DFT results

With hybrid DFT (HSE06), we obtain for Sb<sub>2</sub>GaP<sub>2</sub>As (I4mm) a calculated bandgap energy of 0.00 eV.
With PBEsol+DMFT, we obtain for Fe2AuPdNi4 (P4/mmm) a calculated bandgap energy of 0.00 eV.
Calculations on Cu2MoSe4 (I-42m) with rev-vdW-DF2 yield a calculated bandgap energy of 0.83 eV.
Calculations on Ga2As2Se3Te3 (P2/m) (+1% uniaxial strain along [010]) with DFT (PBEsol) yield a calculated bandgap energy of 0.00 eV.
Calculations on InCuSrS<sub>3</sub> (Cmcm) with AK13 yield a calculated bandgap energy of 1.12 eV.
Calculations on Cd3Hg2ZnTe6 (P3m1) (+2.4% biaxial strain in the (0001) plane) with hybrid DFT (HSE06) yield a calculated bandgap energy of 0.72 eV.
With DFT (PBEsol), we obtain for LuAlLa<sub>2</sub>O<sub>6</sub> (Pm) a calculated bandgap energy of 3.27 eV.
With PBEsol+DMFT, we obtain for In<sub>6</sub>Cr<sub>6</sub>P<sub>2</sub>N (C2/m) a calculated bandgap energy of 0.00 eV.
With PBEsol+DMFT, we obtain for pyrochlore V<sub>2</sub>Y<sub>2</sub>O<sub>7</sub> (at a pressure of 4.5 GPa) a calculated bandgap energy of 0.58 eV.
With PBEsol+DMFT, we obtain for Ir<sub>6</sub>CrMo (P4/mmm) (-4.5% strain applied along the [100] axis) a calculated bandgap energy of 0.00 eV.
With GW (G₀W₀@HSE06), we obtain for InAg<sub>2</sub>F<sub>5</sub> (Cmcm) (under biaxial strain of -1% in the (010) plane) a calculated bandgap energy of 4.44 eV.
Calculations on In<sub>3</sub>AuZr<sub>2</sub> (R-3m) with HSE12 yield a calculated bandgap energy of 0.00 eV.